Simulation summary

Formula & Symmetry & System & Theory & Remark & Result \\
\hline
monoclinic HfO2 & P21/c & La on Hf's site next to a vacancy of O, charge -2, spin 1/2, on the O site with 3 Hf at a mean 2.08 Å, about C1 symmetry, nucleus: Hf with 6 O at 2.13 to 2.44 Å, with the most spin & r²SCAN on HSE06 geometries & - & site spin magnetisation (Voronoi-cell integration) 0.367 electrons \\
silicon & - & C–vacancy pair (CSi–VSi), charge +1, spin 1/2, about C3v symmetry, nucleus: Si with 3 Si at 2.34 to 2.37 Å, 4.34 Å from the atom with the most spin, mean of 3 alike & PBEsol on HSE06 geometries & sensitive to the k-mesh & site spin magnetisation (Voronoi-cell integration) 0.014 electrons \\
4H-silicon carbide & P63mc, #186 & C–vacancy complex (CSi–VSi), 4H polytype, charge -2, spin 1, on the hexagonal site of Si and the quasi-cubic site of Si, about C1 symmetry, nucleus: Si with 4 C at 1.83 to 1.93 Å, 3.53 Å from the atom with the most spin & HSE06 & - & site spin magnetisation (Voronoi-cell integration) 0.007 electrons; spin-up minus spin-down s occupation in the atom's PAW sphere -0.003 electrons; p-projected spin magnetization within the atom's PAW sphere -0.008 electrons; atomic d spin population ρd (PAW sphere) 0.010 electrons \\
β-silicon nitride & - & Ti–vacancy complex (TiSi–VN), charge -2, spin 1/2, on the N site with 3 Si at a mean 1.74 Å, about Cs symmetry, nucleus: Si with 4 N at 1.68 to 1.75 Å, 3.29 Å from the atom with the most spin & HSE06 & - & site spin magnetisation (Voronoi-cell integration) 0.005 electrons; spin-up minus spin-down s occupation in the atom's PAW sphere 0.003 electrons; p-projected spin magnetization within the atom's PAW sphere 0.003 electrons \\
quartz (silicon dioxide) & P3221, #154 & Mg–F complex (Mg(Si)–F(i)), charge -2, spin 1/2, about C1 symmetry, nucleus: Si with 4 O at 1.64 to 1.69 Å and 1 F at 1.77 Å, 1.67 Å from the atom with the most spin & PBEsol on HSE06 geometries & - & site spin magnetisation (Voronoi-cell integration) -0.014 electrons \\